Computed values

| Compound | Symmetry | Case | Method | Remark | Result |
|---|---|---|---|---|---|
| 4H-silicon carbide | - | defect pair of Si-site As and Si-site Mg, 4H polytype, charge 0, spin 1/2, on the quasi-cubic site of Si and the quasi-cubic site of Si, about C1 symmetry, nucleus: Mg with 4 C at 2.06 to 2.17 Å, part of the defect, 2.17 Å from the atom with the most spin | r2SCAN on HSE06 geometries | - | e²qQ/h for ²⁵Mg 15.0 MHz; local spin population from Voronoi analysis 0.052 electrons |
| cubic diamond (carbon) | - | defect pair of substitutional Mg and substitutional O, charge -1, spin 1/2, about Cs symmetry, nucleus: Mg with 1 O at 1.75 Å and 10 C at 1.84 to 2.56 Å, part of the defect, 2.55 Å from the atom with the most spin | HSE06 hybrid DFT | - | e²qQ/h for ²⁵Mg 15.8 MHz; asymmetry parameter η 0.17; local spin population from Voronoi analysis 0.008 electrons; s contribution to the site's PAW-sphere spin magnetisation -0.001 electrons; atomic d spin population ρ_d (PAW sphere) 0.002 electrons |
| rutile titanium dioxide | P42/mnm, #136 | defect pair of Ti-site Mg and a vacancy on the O sublattice, charge +1, spin 1/2, about C1 symmetry, nucleus: Mg with 5 O at 1.95 to 2.02 Å, part of the defect, 2.0 Å from the atom with the most spin | r2SCAN on HSE06 geometries | this charge is never the stable one | e²qQ/h for ²⁵Mg 11.1 MHz; local spin population from Voronoi analysis -0.005 electrons |
| MgO | Fm-3m | Cd on Mg's site, charge +1, spin 1/2, about D2h symmetry, nucleus: Mg with 6 O at 2.06 to 2.15 Å, 2.15 Å from the atom with the most spin, mean of 4 alike | HSE06 hybrid DFT | - | e²qQ/h for ²⁵Mg 1.56 MHz; asymmetry parameter η 0.76; local spin population from Voronoi analysis -0.004 electrons; p-orbital spin population in the atom's PAW sphere -0.001 electrons |
| α-quartz SiO2 | P3221 | Mg on Si's site next to interstitial Cu, charge +2, spin 3/2, about C1 symmetry, nucleus: Mg with 4 O at 1.91 to 1.95 Å, part of the defect, 1.95 Å from the atom with the most spin | r2SCAN on HSE06 geometries | the sign means little, as η is near 1 | e²qQ/h for ²⁵Mg -7.09 MHz |
| BN | F-43m | C on B's site next to Mg on B's site, charge +1, spin 1/2, about Cs symmetry, nucleus: Mg with 4 N at 1.83 to 1.85 Å, part of the defect, 1.85 Å from the atom with the most spin | PBEsol on HSE06 geometries | - | e²qQ/h for ²⁵Mg 7.71 MHz; local spin population from Voronoi analysis 0.022 electrons |
| monoclinic zirconium dioxide | P21/c, #14 | defect pair of Zr-site Mg and O-site N, charge +2, spin 1/2, on the O site with 3 Zr at a mean 2.09 Å, about C1 symmetry, nucleus: Mg with 4 O at 1.94 to 2.03 Å and 1 N at 2.03 Å, part of the defect, 2.03 Å from the atom with the most spin | DD-PBE0 on HSE06 geometries | - | e²qQ/h for ²⁵Mg 12.9 MHz; local spin population from Voronoi analysis 0.022 electrons |
| beta-gallium(III) oxide | C2/m, #12 | defect pair of Ga-site Mg and Ga-site Mg, charge 0, spin 1, on the Ga site with 4 O at a mean 1.84 Å and the Ga site with 6 O at a mean 2.00 Å, about C1 symmetry, nucleus: Mg with 4 O at 1.87 to 1.99 Å, part of the defect, 1.97 Å from the atom with the most spin | HSE06 hybrid DFT | - | e²qQ/h for ²⁵Mg -17.0 MHz; asymmetry parameter η 0.10; local spin population from Voronoi analysis -0.007 electrons; s contribution to the site's PAW-sphere spin magnetisation -0.003 electrons; p-orbital spin population in the atom's PAW sphere -0.003 electrons |